a-InGaZnO4 cooled at a rate of 270 × 10¹² K/s, O atom (bonded to 2 In and 1 Zn; 2.76 Å from the defect) at an O vacancy (charge +2; the missing O was bonded to 2 In and 1 Ga; nearest metals In at 2.6 Å, In at 2.6 Å, Zn at 2.8 Å, In at 2.9 Å and Ga at 3.1 Å) by DFT-r2SCAN (remark: such values missed their lab check; a learned potential made the glass) -> oxygen-17 quadrupolar coupling C_Q 5.97 MHz, η (EFG) 0.43